single Cu adatom on Cu(100) with 25% of the surface-layer atoms replaced by Sn | transition-state theory on r2SCAN+rVV10 (remark: not checked against measurements; the adatom is partly embedded, or the surface buckles under it; probably depends on the cell's size; the added element's arrangement is assumed; the prefactor is assumed, and may be tenfold off) | kex per path, adatom ↔ surface atom (T = 25 °C): 320000 s⁻¹ | kex per path, adatom ↔ surface atom (T = 100 °C): 9.3e+06 s⁻¹ | kex per path, adatom ↔ surface atom (T = 250 °C): 4.4e+08 s⁻¹ | kex per path, adatom ↔ surface atom (T = 400 °C): 3.7e+09 s⁻¹